Simulation summary

alpha-Y2Si2O7 (P-1), +0.5% uniaxial strain along [001]
functional: DFT-PBEsol
remark: without LO-TO splitting
ω_max(Γ): 1015 cm-1

AlInP2 (P-4m2, #115), uniaxial strain ∥ [001]: +2%
functional: MACE-MPA-0 (machine-learned potential)
volume: 24 Å^3/atom

In3Ga2As2Sb3 (R3m), on the lattice of In3Al2As2Sb3
functional: DFT (r2SCAN)
calculated electronic band gap: 0.0 eV

Nb2TaVPb4Sb4 (I4mm)
functional: PBEsol+DMFT
calculated electronic band gap: 0.0 eV

Nb2WS6 (P-6m2, #187), at 2 GPa
functional: GFN1-xTB (tight binding)
remark: doubtful: it relaxed to a cell whose proportions differ from the given one's by over 8%
DOS within ~0.2 eV of EF: 0.508 states/eV per atom

Mg4SiGe3P2As6 (P1, #1), uniaxial strain ∥ [001]: -1.5%
functional: DFT-PBEsol
calculated electronic band gap: 1.1 eV

Pb2Co2Ca (I4/mmm, #139)
functional: DFT-PBEsol
DOS within ~0.2 eV of EF: 0.580 states/eV per atom
shear modulus (VRH average): 23.06 GPa
VRH Young's modulus: 62.74 GPa
c11: 94.75 GPa
c12: 58.84 GPa
c13: 64.01 GPa

Al3CuCo3Ir (P4mm, #99)
functional: r²SCAN+rVV10
net magnetization: 0.5 μB/atom